PBEsol ΔSCF on r²SCAN+rVV10 geometries predicts that a C atom (bonded to 3 H and Si; one of 3 alike) of intact adsorbed SiMe3(NEt2) on dried amorphous SiO2, with strained, exposed Si and 1.4 free OH per nm² (coverage 0.69 per nm²) (remark: not checked against measurements; one small patch, and a learned potential made the glass; the surface is metastable, as it has a lower form) has a core-level C 1s binding-energy shift (relative to C bonded to 3 H and Si in gaseous SiMe3(NEt2)) of 0.85 eV.